{"compound": "interstitial H in a non-crystalline In-Ga-Zn mixed oxide (In:Ga:Zn = 2:2:1 by moles of metal)", "system": "model 3 (168 atoms/cell)", "method": "HSE06 + transition-state theory with r2SCAN prefactors", "remark": "a learned potential made the glass; the activation energy is too high, to judge by measurements", "log10 of the defect diffusion coefficient in cm²/s at 100 °C, with the Fermi level at the CBM and trapping at charge -1": -18.2, "log10 of the defect diffusion coefficient in cm²/s at 200 °C, with the Fermi level at the CBM and trapping at charge -1": -14.8}